Computed values

Q: What does r2SCAN on r2SCAN+rVV10 geometries give for a surface Si atom (bonded to 3 Co and 2 Si, and to Zn of the adsorbate; level with the adsorbate-free surface's top heavy atom; one of 3 alike) beside reacted ZnEt2 (split into C2H5Zn (on Co and Si) and C2H5 (on Si)) on bare CoSi2(111), ending in a Si-Co-Si trilayer (coverage 0.91 per nm²) (remark: other products may be lower)?
A: The Bader effective charge of silicon in the ground state is 0.40 e and the atoms-in-molecules (AIM) charge on Si with the core vacancy present and its charge counted is -0.45 e.

Task: estimate the r2SCAN on r2SCAN+rVV10 geometries result for a Si atom (bonded to N and 3 C) of intact adsorbed SiMe3(NMe2) on adsorbate-free Rh(111) (adsorption density 1.01 nm⁻²) (remark: the hole is probably overscreened in this small cell).
Answer: atoms-in-molecules (AIM) charge on Si with the core vacancy present and its charge counted 2.02 e and Bader electron gain ΔN of the adsorbate in response to core ionization (overestimates the transferred charge) 0.42

Task: estimate the r2SCAN on r2SCAN+rVV10 geometries result for a surface Si atom (bonded to H and 3 Si; 0.3 Å below the adsorbate-free surface's top heavy atom) beside reacted MeSH (split into CH3S (on Si) and H (on Si)) on bare Si(100), with buckled dimers (p(2×2)) (coverage 0.85 per nm²) (remark: other products may be lower).
Answer: Bader effective charge of silicon in the ground state 0.68 e and atoms-in-molecules (AIM) charge on Si with the core vacancy present and its charge counted -0.71 e

Q: What does r2SCAN on r2SCAN+rVV10 geometries give for a Si atom (in SiH3; bonded to 3 H, and to N of the surface) of reacted SiH4 (split into SiH3 (on N and Si) and H (on Si)) on clean β-Si3N4(0001) surface (adsorption density 0.67 nm⁻²) (remark: the surface is metastable, as it has a lower form; other products may be lower)?
A: The Bader effective charge of silicon in the ground state is 2.72 e, the atoms-in-molecules (AIM) charge on Si with the core vacancy present and its charge counted is 1.98 e and the Bader electron gain ΔN of the adsorbate in response to core ionization (overestimates the transferred charge) is 0.55.

Task: estimate the r2SCAN result for Al incorporated on the Si sublattice neighboring an O vacancy in sinoite (Si2N2O) (net charge -1 e) (remark: the vacancy's electrons may be shared out unevenly).
Answer: Si Bader charge (one atom, 2.0 Å from the defect center) 1.67 e, N Bader charge averaged over 2 atoms located 2.2 Å from the center of the defect -2.31 e, N Bader charge (one atom, 2.3 Å from the defect center) -2.31 e, Si Bader charge (one atom, 3.1 Å from the defect center) 3.12 e, N Bader charge averaged over 2 atoms located 3.1 Å from the center of the defect -2.31 e and N Bader charge (one atom, 3.3 Å from the defect center) -2.31 e

Task: estimate the r2SCAN result for Ta in an interstitial position in 4H-SiC (4H polytype, charge -1, atom: Si with 4 C at 1.87 to 2.03 Å and 1 Ta at 2.39 Å, 2.4 Å from the defect).
Answer: ground-state partial charge on silicon from Bader analysis 2.44 e and Bader charge difference Δq of Si (defective minus pristine crystal) -0.30 e

Task: estimate the r2SCAN result for N in an interstitial position in alpha-quartz SiO2 (P3_221) (net charge -1 e).
Answer: Si Bader charge (one atom, 5.5 Å from the defect center) 3.22 e

Task: estimate the r2SCAN on r2SCAN+rVV10 geometries result for a surface Si atom (bonded to 3 Si and 4 Ti, and to C of the adsorbate; 0.1 Å above the adsorbate-free surface's top heavy atom) beside intact adsorbed hexafluoroacetylacetone (enol) on clean C54-TiSi2(001) slab (adsorption density 0.64 nm⁻²) (remark: the thin slab distorts; the surface is metastable, as it has a lower form).
Answer: Bader effective charge of silicon in the ground state 0.07 e and atoms-in-molecules (AIM) charge on Si with the core vacancy present and its charge counted -0.60 e

Q: What does r2SCAN on r2SCAN+rVV10 geometries give for a Si atom (bonded to O and 3 C) of intact adsorbed SiMe3(OMe) on adsorbate-free Ru(0001) (adsorption density 0.99 nm⁻²)?
A: The Bader effective charge of silicon in the ground state is 2.89 e.

Task: estimate the r2SCAN on r2SCAN+rVV10 geometries result for a Si atom (bonded to 3 H and N, and to O of the surface) of intact adsorbed trisilylamine on bare (0001) surface of α-Al2O3 (adsorption density 0.73 nm⁻²) (remark: at best metastable, as a reacted form is lower).
Answer: Bader effective charge of silicon in the ground state 2.82 e, atoms-in-molecules (AIM) charge on Si with the core vacancy present and its charge counted 2.21 e and Bader electron gain ΔN of the adsorbate in response to core ionization (overestimates the transferred charge) 0.30

Task: estimate the r2SCAN on r2SCAN+rVV10 geometries result for a Si atom (bonded to 3 Cl and Si, and to O of the surface) of intact adsorbed Si2Cl6 on clean surface of InGaZnO4 in the amorphous phase (adsorption density 0.86 nm⁻²) (remark: one small patch, and a learned potential made the glass; at best metastable, as a reacted form is lower).
Answer: Bader effective charge of silicon in the ground state 2.77 e, atoms-in-molecules (AIM) charge on Si with the core vacancy present and its charge counted 1.96 e and Bader electron gain ΔN of the adsorbate in response to core ionization (overestimates the transferred charge) 0.27

Q: What does r2SCAN on r2SCAN+rVV10 geometries give for a Si atom (in C2H7Si; bonded to H and 2 C, and to N of the surface) of reacted SiHMe3 (split into C2H7Si (on Al and N) and CH3 (on Al)) on bare (10-10) face of AlN (adsorption density 1.08 nm⁻²) (remark: other products may be lower)?
A: The Bader effective charge of silicon in the ground state is 2.80 e, the atoms-in-molecules (AIM) charge on Si with the core vacancy present and its charge counted is 2.01 e and the Bader electron gain ΔN of the adsorbate in response to core ionization (overestimates the transferred charge) is 0.43.

Q: What does r2SCAN on r2SCAN+rVV10 geometries give for a surface Si atom (bonded to 4 Ni and Si, and to F of the adsorbate; 0.1 Å above the adsorbate-free surface's top heavy atom; one of 3 alike) beside reacted SF6 (split into F3S (on Ni) and 3 × F (on Si)) on bare NiSi(010), in the setting Pnma, whose b is the shortest axis (coverage 0.89 per nm²) (remark: the thin slab distorts; the surface is metastable, as it has a lower form; other products may be lower)?
A: The Bader effective charge of silicon in the ground state is 1.07 e, the atoms-in-molecules (AIM) charge on Si with the core vacancy present and its charge counted is 0.42 e and the spread of the Si 2p3/2 initial-state shifts across like atoms (highest minus lowest) is 0.27 eV.

Task: estimate the r2SCAN result for interstitial Si in amorphous Ta4N5 (relaxed from the largest voids, site-averaged) (remark: a learned potential made the glass).
Answer: Bader effective charge of Si at its stable site, positive for electron loss 0.64 e, Bader atomic volume of Si in the relaxed resting position 13.6 Å^3, Si magnetic moment at the energy minimum 0.0 μ_B and equilibrium distance between Si and the closest atom 1.95 angstrom

Q: What does r2SCAN on r2SCAN+rVV10 geometries give for a Si atom (in ClSi; bonded to Cl, and to O and 2 Ir of the surface) of reacted SiH3Cl (split into ClSi (on Ir and O), 2 × H (on Ir) and OH (with O from the slab, with no bond to the surface)) on O-covered Ir(111) (0.25 ML, fcc sites, 2×2) (adsorption density 0.98 nm⁻²) (remark: other products may be lower)?
A: The Bader effective charge of silicon in the ground state is 2.52 e, the atoms-in-molecules (AIM) charge on Si with the core vacancy present and its charge counted is 1.61 e and the Bader electron gain ΔN of the adsorbate in response to core ionization (overestimates the transferred charge) is 1.67.

Task: estimate the r2SCAN on r2SCAN+rVV10 geometries result for a Si atom (in C6H16NSi; bonded to 2 H and N, and to 3 Mo of the surface) of reacted SiH3(NiPr2) (split into C6H16NSi (on Mo) and H (on Mo)) on adsorbate-free Mo(110) (adsorption density 0.89 nm⁻²) (remark: other products may be lower).
Answer: Bader effective charge of silicon in the ground state 1.44 e, atoms-in-molecules (AIM) charge on Si with the core vacancy present and its charge counted 0.63 e and Bader electron gain ΔN of the adsorbate in response to core ionization (overestimates the transferred charge) 1.12